Computed values

PET-MAD-S 1.6 (machine-learned potential) predicts that Al6P5As in P3m1, trigonal (remark: without LO-TO splitting) has a top zone-centre optical mode of 482 cm⁻¹. GGA-PBE predicts that Li5TaO5 in C2/m has a unit-cell edge length a of 9.820 Å, a lattice parameter b of 4.024 Å, a c-axis lattice parameter of 5.847 Å, a theoretical density of 4.486 g/cm³, a mean distance to the closest neighbouring atom of 1.974 Å and a β (conventional cell) of 108.7 degrees. PET-MAD-S 1.6 (machine-learned potential) gives MgPt3N3F3 in Pm (-1% biaxial strain in the (001) plane) a cell volume per atom of 13.3 A^3/atom. GGA-PBEsol predicts that D022 VNi3 (4.5 GPa) has a volume change of -1.776 %.